Calculated properties

Al4Ni3Ag (P-4m2), +1.6% uniaxial strain along [001], other dimensions held by DFT (PBEsol) => density of electronic states g(E) within roughly 0.2 eV on either side of the Fermi level 0.331 states/eV per atom, E$_{strain}$ 2.045 meV per atom, uniaxial stress (+ tensile, − compressive) 3.196 GPa
GaGeMn$_6$ (P4/mmm), (100) in-plane biaxial strain of +2% by HSEsol => density of electronic states g(E) within roughly 0.2 eV on either side of the Fermi level 0.354 states/eV per atom, spin polarization near the Fermi level 15.15 %, largest local spin magnetic moment μ$_{spin}$ 4.450 μB
Cu$_2$Rh$_5$ (Immm), -1.2% uniaxial deformation along [001] by DFT (PBEsol) (remark: doubtful: the average over energy may be far from the value at the Fermi level itself, and can even change the other way) => density of electronic states g(E) within roughly 0.2 eV on either side of the Fermi level 1.289 states/eV per atom
Ba$_2$CoO$_6$U (Fm$\bar{3}$m) by PBEsol+SOC (remark: doubtful) => density of electronic states g(E) within roughly 0.2 eV on either side of the Fermi level 0.570 states/eV per atom
Ag$_4$AlSc$_5$ (P4/mmm), (100) in-plane biaxial strain of +1.5% by DFT (PBEsol) => density of electronic states g(E) within roughly 0.2 eV on either side of the Fermi level 0.772 states/eV per atom, E$_{strain}$ 1.962 meV per atom, mean biaxial stress (tension positive) 1.216 GPa
FeRhPt (I4mm), +2.4% shear strain between [001] and [100] by DFT (PBEsol) (remark: not the ground state) => density of electronic states g(E) within roughly 0.2 eV on either side of the Fermi level 1.322 states/eV per atom, mean magnitude of the group velocity on the Fermi surface 3.401 10⁵ m/s, spin polarization near the Fermi level 25.54 %, largest local spin magnetic moment μ$_{spin}$ 2.601 μB, E$_{strain}$ 3.307 meV per atom, shear stress 3.333 GPa
Ni$_3$Ti (Pmmn) by r2SCAN meta-GGA => density of electronic states g(E) within roughly 0.2 eV on either side of the Fermi level 0.467 states/eV per atom, isotropic shear modulus μ (Hill approximation) 85.11 GPa, aggregate Young's modulus Y (VRH) 224.9 GPa, Voigt-Reuss-Hill Poisson ratio ν$_{VRH}$ 0.321, longitudinal wave velocity of the polycrystalline aggregate 6.313 km s⁻¹, polycrystalline transverse sound velocity 3.239 km s⁻¹
Nb3B4 (Immm), +4.5% shear strain between [010] and [100] by DFT (PBEsol) => density of electronic states g(E) within roughly 0.2 eV on either side of the Fermi level 0.288 states/eV per atom, E$_{strain}$ 16.96 meV per atom, shear stress 11.77 GPa
Ir$_3$Y$_2$Zr (P4/mmm) by LAK => density of electronic states g(E) within roughly 0.2 eV on either side of the Fermi level 0.410 states/eV per atom
Y4NiGa3 (Imm2) by HSE06 hybrid DFT => density of electronic states g(E) within roughly 0.2 eV on either side of the Fermi level 0.613 states/eV per atom
fluorite-type Al$_2$Pt (Fm$\bar{3}$m) by LDA (VWN) => density of electronic states g(E) within roughly 0.2 eV on either side of the Fermi level 0.396 states/eV per atom, mean magnitude of the group velocity on the Fermi surface 9.887 10⁵ m/s
CdHf (P4/nmm) by HSEsol => density of electronic states g(E) within roughly 0.2 eV on either side of the Fermi level 0.364 states/eV per atom, mean magnitude of the group velocity on the Fermi surface 6.343 10⁵ m/s